According to r2SCAN+rVV10, lithium on the molybdenum site (Li_Mo) in 2H-MoTe2 (remark: this charge state isn't settled) has a QTAIM charge of the Li atom with the defect in the +1 charge state of 0.86 e, a QTAIM charge of the Li atom with the defect in the -1 charge state of 0.86 e and a QTAIM charge of the Li atom with the defect in the -2 charge state of 0.86 e. According to DFT (PBEsol), Si diffusion in bulk Rh (remark: the same calculation in r2SCAN missed its lab check) has an excess energy of Si on a substitutional site over the most favorable Si configuration there of 0.00 eV and a substitutional silicon–rhodium vacancy pair energy relative to the most stable silicon state there of 1.93 eV. At the r2SCAN+rVV10 level, an orthorhombic (Pca2_1) Hf0.5Zr0.5O2(111) ferroelectric capacitor with Ru(0001) electrodes at zero bias (6 cation planes thick, ordered alloy, hcp Ru strained to fit the film, abrupt single-domain model, polarization counted from cubic fluorite, with Zr in place of all the outermost cations at its top interface, polarized toward the top interface) (remark: the same calculation in HSE06 missed its lab check) shows a conduction-band offset from the electrode Fermi level (P away from the interface) of 1.83 eV, a conduction-band offset from the electrode Fermi level (P toward the interface) of 2.10 eV, a hole Schottky barrier height with polarization pointing away from the interface of 2.75 eV and a hole SBH at the interface on the head side of the polarization vector of 2.48 eV. At the RPBE//rev-vdW-DF2 level, the reaction Ni(tmeda)Cl2* → Ni(tmeda)Cl* + Cl* on Al/Ni-terminated NiAl(110) precovered with 21.9 Ni per nm² (1.64 nm² cell, tmeda: tetramethylethylenediamine) (remark: may include the slab's own magnetism; the program warned about an electronic state; an adsorbed state may be short-lived; may be bound too weakly, as this method favours another spin; further bonds break past the saddle) shows an E_a from the adsorbed reactant of 0.08 eV. At the hybrid DFT (HSE06) level, a platinum interstitial defect (Pt_i) in zinc-blende ZnS (space group F-43m) (atoms exchanged with reservoirs of the pure elements) (remark: a lower state may be missing; a hybrid suits this metal reservoir poorly; not checked against measurements) shows a defect formation energy at mid-gap of 2.37 eV, a defect charge state q (E_F at midgap) of 0.00 e, a ΔE_f(q = +2) with the Fermi energy at the VBM of 1.01 eV, a ΔE_f(q = +1) with the Fermi energy at the VBM of 1.59 eV and a ΔE_f(q = 0) with the Fermi energy at the VBM of 2.37 eV. According to r2SCAN+rVV10, the reaction O-Zr(C5H5)(NMe2)2* + O3 → O-Zr(C5H5)(NMe2)(NMeCH2-OOOH)* (oxidant's insertion; following O-H* + ZrCp(NMe2)3 → O-Zr(C5H5)(NMe2)2* + HNMe2; the grafted Zr is bonded to one O of the surface) on α-cristobalite SiO2(101) terminated by 4.9 non-geminal single silanol groups per nm² (periodic surface cell, 1.63 nm²) (remark: not checked against measurements) has an E(product) − E(separated reactants) of -2.71 eV. At the r2SCAN on HSE06 geometries level, C on O's site in bixbyite In2O3 (space group Ia-3) (charge +3, spin 1/2, about C1 symmetry, nucleus: In with 5 O at 2.09 to 2.18 Å, 4.19 Å from the atom with the most spin) (remark: this charge is never the stable one; the isotropic part lacks core polarization) shows a Fermi contact hyperfine parameter a of ¹¹⁵In of 71.3 MHz and a ¹¹⁵In anisotropic HF coupling A_aniso (A∥ = A_iso + 2A_aniso) of 1.68 MHz. According to DFT (r2SCAN), a Ga atom (neighbours O at 1.79, 1.85, 1.86 and 1.94 Å; nearest metal Zn at 3.01 Å) in amorphous Ga-Zn mixed oxide with a molar Ga-to-Zn ratio of 1:1 (defect-free quenched configuration #6) (remark: not checked against measurements; a learned potential made the glass) has an initial-state Ga 1s binding energy relative to the average for gallium in the defect-free film of -0.05 eV.